{"formula": "inward diffusion of B at the ferromagnetic Co(0001) surface", "case": "B coverage 2.1 atoms/nm², from the most stable surface site to the most stable subsurface site up to 2.15 Å deep", "xc": "BEEF-vdW on rescaled rev-vdW-DF2 geometries", "remark": "not checked against measurements", "overall barrier height excluding zero-point energy [eV]": 1.35}
{"formula": "amorphous-phase Mo₃₆Si₁₈N₄₆", "case": "spin-unpolarized", "xc": "r²SCAN", "remark": "a learned potential made the glass", "mean Mo Bader charge [e]": 1.12, "mean N Bader charge [e]": -1.84, "mean Si Bader charge [e]": 2.54}
{"formula": "gaseous AlH3(AsH3)", "case": "name: (arsine)trihydridoaluminium", "xc": "binary-encounter-Bethe (BEB) theory on Hartree-Fock orbitals with an ωB97M-V threshold", "remark": "not checked against measurements", "total electron ionization (EI) cross-section maximum [Å²]": 9.81, "electron ionization (EI) cross-section peak energy [eV]": 56}
{"formula": "surface reaction CH₃NC_ads → CH₂NC_ads + H_ads on single-crystal Mo(110)", "xc": "optB88-vdW//rev-vdW-DF2", "remark": "not checked against measurements", "reaction energy at infinite separation of the adsorbed species [eV]": 0.08}
{"formula": "V_O defect in amorphous Ga₂O₃", "case": "E_F − E_CBM = 0, Δμ = 0 with respect to ½O₂", "xc": "HSE06 (relaxed in HSE06)", "remark": "a learned potential made the glass; not checked against measurements", "standard deviation of the formation energy over sites, charge state +2 [eV]": 0.75, "standard deviation of the formation energy over sites, charge state 0 [eV]": 0.36}
{"formula": "amorphous In2O3", "case": "O atom (bonded to 4 In; 3.57 Å from the defect) at an O vacancy (charge +2; the missing O was bonded to 4 In; nearest metals In at 2.1 Å, In at 2.2 Å, In at 2.9 Å, In at 3.0 Å and In at 3.9 Å)", "xc": "r²SCAN", "remark": "such values missed their lab check; a learned potential made the glass", "NQCC C_Q for ¹⁷O [MHz]": 2.99, "electric-field-gradient (EFG) asymmetry η": 0.70}
{"formula": "CoSi2", "sg": "Fm-3m", "case": "free-standing 1.12 nm thick (111) film, 11 atomic layers, both faces Si-terminated and cut 1.53 Å above the next Si layer", "xc": "PBEsol on rescaled r2SCAN geometries", "remark": "not checked against measurements", "energy per atom relative to the bulk crystal at 0 K (excess atoms referenced to diamond-structure Si) [eV atom⁻¹]": 0.270, "E_excess/A_nominal at 0 K (surplus atoms vs. diamond Si) [J/m2]": 1.95}
{"formula": "EtNH2 adsorbed on α-cristobalite SiO2(101) with 2.4 OSiMe3 and 2.4 OH per nm²", "case": "adsorbed as the whole molecule, 0.61 per square nanometre", "xc": "HSE06-D3//r2SCAN+rVV10", "remark": "not checked against measurements; distant slab atoms move, so it may depend on the cell's size; one of several forms of this termination", "E_ads (negative for stable adsorption) [eV]": -0.84}
{"formula": "the first transition state in the aqueous cleavage of the Ti-O bond of Ti(OH)3-OSi(OH)3 (a cluster model of a silicate of Ti) by H3PO4", "case": "3 further explicit waters, etchant at 1 mol/L, a path on which the metal first binds the new group; at this point: Ti-O forms", "xc": "ωB97M-V/SMD//B3LYP-D4", "WBI of the Ti–O bond to the leaving group": 0.94, "IAO partial charge of the central Ti [e]": 1.54, "charge of the departing O atom in the intrinsic atomic orbital basis [e]": -0.89, "Wiberg bond index of the forming Ti–O bond": 0.07}
{"formula": "coincidence interface of Cu(111) with O-terminated α-Al2O3(0001)", "case": "commensurate 13:4 interface supercell, rotated 13.9°, Al₂O₃ strained -4.2%/-4.2%", "xc": "RPBE", "remark": "the same calculation in r2SCAN missed its lab check; an idealized interface; the partner is strained, as a thick film wouldn't be; the bare oxygen-rich face may have a lower form", "separation energy of the interface, with interfacial atoms staying on their original sides [J/m2]": 3.81}
{"formula": "an adatom of S on the S face on free-standing monolayer MoSSe (Janus 2H)", "xc": "HSE", "most stable charge state for E_F at midgap [e]": 0.00, "only stable defect charge [e]": 0.00}
{"formula": "free pair of neutral nickel and rubidium atoms", "case": "lowest-energy electronic state found", "xc": "scalar-relativistic r2SCAN", "E(HOMO) at a distance of 0.25 Å [eV]": -2.51, "E(HOMO) at a distance of 0.3 Å [eV]": -3.31, "E(HOMO) at a distance of 0.35 Å [eV]": -4.01, "E(HOMO) at a distance of 0.4 Å [eV]": -5.17, "E(HOMO) at a distance of 0.45 Å [eV]": -5.05, "E(HOMO) at a distance of 0.5 Å [eV]": -3.68}
{"formula": "the gas-phase dissociation SiH3SiH → Si(SiH3) + H", "xc": "CCSD(T)//ωB97X-D3(BJ)", "remark": "not checked against measurements", "ΔE_diss(0 K) [eV]": 3.19}
{"formula": "gas-phase reaction SiFI3 → SiFI2 + I", "xc": "a collision-limit estimate on r2SCAN-D4//PBE0-D3(BJ) with Lindemann falloff", "remark": "not checked against measurements", "lg(k_upper / s⁻¹) at 300 °C, 100 Pa of N₂": -9.6}
{"formula": "RhH on Al/Rh-terminated RhAl(110)", "xc": "rev-vdW-DF2", "minimum adsorbate–surface Rh–Al distance [Å]": 2.34, "minimum Rh(ads)-Rh(surf) bond distance [Å]": 2.77, "minimum adsorbate–surface H–Rh distance [Å]": 1.76, "intramolecular Rh–H bond length of the adsorbed species [Å]": 1.73}
{"formula": "HNMe2 adsorbed on fluorinated bixbyite Y2O3(111), with 3.1 bridging F per nm²", "case": "adsorbed as the whole molecule, 0.52 per square nanometre", "xc": "rev-vdW-DF2//r2SCAN+rVV10", "remark": "not checked against measurements", "E_ads (negative for stable adsorption) [eV]": -1.15}